Simulation summary

| formula | system | theory | remark | result |
|---|---|---|---|---|
| Ga-Zn-O in the amorphous phase (Ga:Zn at. ratio 5:1) | O atom (bonded to 3 Ga at 1.81 to 2.04 Å), melt-quench model no. 8, without defects | r2SCAN meta-GGA | such values missed their lab check; a learned potential made the glass | oxygen-17 quadrupolar coupling C_Q 5.48 MHz; η (EFG) 0.42 |
| In-Zn-O in the amorphous phase (In:Zn at. ratio 1:2) | O atom (bonded to 2 In and 2 Zn; 3.28 Å from the defect) at an O vacancy holding one H (charge -1; as H on metal; the missing O was bonded to 2 In and 2 Zn; nearest metals In at 1.9 Å, Zn at 2.1 Å, Zn at 2.1 Å, In at 2.2 Å and Zn at 3.5 Å) | r2SCAN meta-GGA | such values missed their lab check; a learned potential made the glass; it may ionize in a larger cell; metals trap two of the electrons, and in HSE06 such forms are almost never as stable as charge +1; the sign means little, as η is near 1 | oxygen-17 quadrupolar coupling C_Q 2.35 MHz; η (EFG) 0.93 |
| amorphous In-Ga-Zn oxide (In:Ga:Zn = 1:4:1) | O atom (of a hydroxyl; neighbours Ga at 1.87 Å (which has 4 O), Ga at 2.15 Å (5 O), In at 2.34 Å (6 O); H at 0.995 Å; 1.0 Å from the defect) at interstitial H (charge +1; as a hydroxyl; nearest metals Ga at 2.2 Å, Zn at 2.4 Å, Ga at 2.7 Å, In at 2.8 Å and In at 2.9 Å) | r2SCAN meta-GGA | such values missed their lab check; a learned potential made the glass; the sign means little, as η is near 1 | oxygen-17 quadrupolar coupling C_Q 4.29 MHz; η (EFG) 0.90 |
| amorphous In-Ga-Zn-O (In:Ga:Zn = 4:1:1) | O atom (bonded to 2 In and 1 Ga; 3.95 Å from the defect) at an O vacancy with one H 4.1 Å away (charge -1; as H on metal; the missing O was bonded to 3 In and 1 Ga; the metals nearest to the vacant site are In at 1.6 Å, In at 1.7 Å, In at 2.5 Å, In at 3.3 Å and In at 3.4 Å) | HSE06 on r²SCAN geometries | such values missed their lab check; a learned potential made the glass; it may ionize in a larger cell; metals trap two of the electrons, and in HSE06 such forms are almost never as stable as charge +1 | oxygen-17 quadrupolar coupling C_Q 4.54 MHz |
| Ga-Zn-O in the amorphous phase (Ga:Zn at. ratio 1:1) | O atom (bonded to 1 Ga and 2 Zn; to 1 Ga and 3 Zn without the defect; 3.89 Å from the defect) at interstitial H (charge -1; as a hydroxyl; nearest metals Zn at 2.4 Å, Zn at 2.5 Å, Ga at 2.6 Å, Ga at 2.7 Å and Zn at 2.7 Å) | HSE06 on r²SCAN geometries | such values missed their lab check; a learned potential made the glass; metals trap two of the electrons; includes a lasting rearrangement of the glass | oxygen-17 quadrupolar coupling C_Q 4.56 MHz |
| amorphous In-Zn oxide (In:Zn = 5:1) | O atom (bonded to 3 In; 3.37 Å from the defect) at an O vacancy (charge +2; the missing O was bonded to 3 In; nearest metals In at 2.3 Å, In at 2.5 Å, In at 2.8 Å, In at 3.2 Å and In at 3.2 Å) | HSE06 on r²SCAN geometries | such values missed their lab check; a learned potential made the glass | oxygen-17 quadrupolar coupling C_Q 5.08 MHz |
| amorphous Ga2O3 | O atom (bonded to 3 Ga; 2.67 Å from the defect) (the lower in coupling of 2 such) at an O vacancy holding two H (charge 0; as two H on metals; the missing O was bonded to 3 Ga; nearest metals Ga at 1.8 Å, Ga at 1.9 Å, Ga at 2.0 Å, Ga at 2.8 Å and Ga at 3.2 Å) | LAK on r²SCAN geometries | such values missed their lab check; a learned potential made the glass | oxygen-17 quadrupolar coupling C_Q 4.58 MHz |
| In-Ga-O in the amorphous phase (In:Ga at. ratio 1:1) | O atom (bonded to 3 In and 1 Ga at 1.99 to 2.26 Å) (the higher in coupling of 2 such), melt-quench model no. 6, without defects | HSE06 on r²SCAN geometries | such values missed their lab check; a learned potential made the glass | oxygen-17 quadrupolar coupling C_Q 1.51 MHz |
| amorphous Ga-Zn oxide (Ga:Zn = 2:1) | O atom (bonded to 3 Ga and 1 Zn; 3.31 Å from the defect) at an O vacancy (charge +2; the missing O was bonded to 2 Ga and 1 Zn; nearest metals Ga at 1.9 Å, Ga at 2.2 Å, Zn at 2.5 Å, Ga at 3.4 Å and Ga at 3.5 Å) | HSE06 on r²SCAN geometries | such values missed their lab check; a learned potential made the glass | oxygen-17 quadrupolar coupling C_Q 2.41 MHz |
| amorphous In-Ga-Zn-O (In:Ga:Zn = 10:1:1) | O atom (bonded to 3 In and 1 Zn at 2.17 to 2.25 Å), melt-quench model no. 5, without defects | r2SCAN meta-GGA | such values missed their lab check; a learned potential made the glass | oxygen-17 quadrupolar coupling C_Q 3.78 MHz; η (EFG) 0.23 |
| amorphous In-Ga-Zn-O (In:Ga:Zn = 3:2:1) | O atom (bonded to 1 In, 1 Ga and 1 Zn; 3.41 Å from the defect) at interstitial H (charge -1; as a hydroxyl; nearest metals Ga at 2.3 Å, Zn at 2.6 Å, In at 2.7 Å, Ga at 2.7 Å and Ga at 3.0 Å) | HSE06 on r²SCAN geometries | such values missed their lab check; a learned potential made the glass; it may ionize in a larger cell; metals trap two of the electrons, and in HSE06 such forms are almost never as stable as charge +1 | oxygen-17 quadrupolar coupling C_Q 4.29 MHz |
| Ga-Zn-O in the amorphous phase (Ga:Zn at. ratio 1:5) | O atom (bonded to 1 Ga and 2 Zn at 1.88 to 1.95 Å), melt-quench model no. 5, without defects | r2SCAN meta-GGA | such values missed their lab check; a learned potential made the glass | oxygen-17 quadrupolar coupling C_Q 4.63 MHz; η (EFG) 0.60 |
| amorphous In-Ga-Zn-O (In:Ga:Zn = 2:2:1) | O atom (bonded to 2 In and 1 Ga; 3.06 Å from the defect) at interstitial H (charge +1; as a hydroxyl; nearest metals In at 2.7 Å, Zn at 2.9 Å, In at 3.0 Å, Zn at 3.0 Å and In at 3.0 Å) | LAK on r²SCAN geometries | such values missed their lab check; a learned potential made the glass; includes a lasting rearrangement of the glass | oxygen-17 quadrupolar coupling C_Q 4.61 MHz |
| amorphous InGaZnO4 | O atom (bonded to 1 Ga and 3 Zn; to 1 Ga and 2 Zn without the defect; 2.62 Å from the defect) at an O vacancy with one H 4.1 Å away (charge -1; as H on metal; the missing O was bonded to 2 Ga and 1 Zn; the metals nearest to the vacant site are In at 2.0 Å, In at 2.1 Å, In at 2.4 Å, Ga at 2.8 Å and Ga at 3.5 Å) | HSE06 on r²SCAN geometries | such values missed their lab check; a learned potential made the glass; it may ionize in a larger cell; metals trap two of the electrons, and in HSE06 such forms are almost never as stable as charge +1; the sign means little, as η is near 1 | oxygen-17 quadrupolar coupling C_Q -2.52 MHz |
| In-Zn-O in the amorphous phase (In:Zn at. ratio 1:3) | O atom (bonded to 1 In and 3 Zn; 3.64 Å from the defect) at an O vacancy (charge +2; the missing O was bonded to 1 In and 3 Zn; nearest metals Zn at 2.1 Å, Zn at 2.1 Å, In at 2.5 Å, Zn at 2.8 Å and In at 3.3 Å) | LAK on r²SCAN geometries | such values missed their lab check; a learned potential made the glass | oxygen-17 quadrupolar coupling C_Q -2.57 MHz |
| amorphous In-Ga-Zn-O (In:Ga:Zn = 5:1:6) | O atom (bonded to 1 In and 2 Zn; 3.06 Å from the defect) at an O vacancy with one H 2.7 Å away (charge -1; as H on metal; the missing O was bonded to 1 In, 1 Ga and 1 Zn; the metals nearest to the vacant site are Ga at 1.6 Å, Zn at 1.7 Å, In at 2.3 Å, Zn at 3.2 Å and Zn at 3.7 Å) | LAK on r²SCAN geometries | such values missed their lab check; a learned potential made the glass; it may ionize in a larger cell; metals trap two of the electrons, and in HSE06 such forms are almost never as stable as charge +1 | oxygen-17 quadrupolar coupling C_Q -2.47 MHz |